Q: What does r2SCAN on HSE06 geometries give for an oxygen–yttrium defect pair (O(i)–Y(Al)) in α-Al2O3 (R-3c, no. 167) (charge +2, spin 1, about C1 symmetry, nucleus: O with 4 Al at 1.87 to 1.99 Å, 2.48 Å from the atom with the most spin) (remark: in a test radical the isotropic part was over 25% off the all-electron value)?
A: The isotropic hyperfine interaction with the oxygen-17 nucleus is -6.28 MHz and the anisotropic ¹⁷O hyperfine coupling constant b (A∥ = a + 2b) is -7.02 MHz.

Q: What does PBEsol on HSE06 geometries give for zirconium substituting for hafnium (Zr(Hf)) in ferroelectric orthorhombic HfO2 (charge -1, spin 1/2, about C1 symmetry, nucleus: O with 2 Hf at 2.02 to 2.07 Å and 1 Zr at 2.16 Å, 2.16 Å from the atom with the most spin) (remark: the electron may be partly the host's own)?
A: The isotropic hyperfine interaction with the oxygen-17 nucleus is 3.32 MHz, the anisotropic ¹⁷O hyperfine coupling constant b (A∥ = a + 2b) is -1.39 MHz, the ¹⁷O nuclear quadrupole coupling e²Qq/h is 1.22 MHz and the integrated spin magnetization in the atom's Voronoi volume is 0.035 electrons.

Task: estimate the DD-PBE0 on HSE06 geometries result for a hydrogen–calcium defect pair (H(i)–Ca(Zr)) in monoclinic O2Zr (charge 0, spin 1/2, about C1 symmetry, nucleus: O with 1 H at 1.83 Å, 2 Zr at 2.02 to 2.09 Å and 1 Ca at 2.25 Å, 2.77 Å from the atom with the most spin) (remark: this charge is never the stable one).
Answer: isotropic hyperfine interaction with the oxygen-17 nucleus -3.68 MHz, anisotropic ¹⁷O hyperfine coupling constant b (A∥ = a + 2b) -3.39 MHz, ¹⁷O nuclear quadrupole coupling e²Qq/h 1.52 MHz and integrated spin magnetization in the atom's Voronoi volume 0.018 electrons